First-principles data

Crystal, Symmetry, Case, Theory, Remark, Result
fluorinated monoclinic ZrO2(-111) surface at a F coverage of 18.0 nm⁻², -, "ligand transfer F* + SiCl2(CH3)2 → Cl* + SiFCl(CH3)2, which hands Cl to a top Zr atom (originally bonded to 5 F and 3 O), 1.33 nm² surface cell", r²SCAN+rVV10, "the product has a lower form; the starting site has a lower form; the surface is metastable, as it has a lower form", bond distance of the new Cl–Zr bond in the final state 2.60 Å
dinickel silicide, Pnma, "H_i migration, at the highest-energy transition state for diffusion along [010], H coordinated by 2 Ni and 1 Si", DFT-r2SCAN, -, lower local-mode energy ħω_⊥ of hydrogen transverse to the path (frozen host) 132 meV; higher H vibrational frequency ħω normal to the jump path in a rigid host lattice 191 meV
tantalum disilicide, P6222, "nickel on the tantalum sublattice at the (0001) stacking fault, fault vector 1/6[2-1-10]", DFT-r2SCAN, not checked against measurements; a lower structure may be missing, "E_seg at the site nearest the fault plane, negative for binding 0.372 eV; minimum segregation energy among sites near the fault, negative if attractive -0.186 eV; change in fault energy per 1% of sites, estimated for a dilute random solid solution -0.1 mJ/m²"
single Ru adatom on the Ta(110) surface whose outermost layer is one-quarter Bi, -, -, DFT-PBEsol, "the same calculation in r2SCAN+rVV10 missed its lab check on metal adatoms; the adatom is metastable, as it's lower once it enters or rearranges the surface; probably depends on the cell's size; the added element's arrangement is assumed", adsorption energy relative to the free atom (negative = bound) -7.153 eV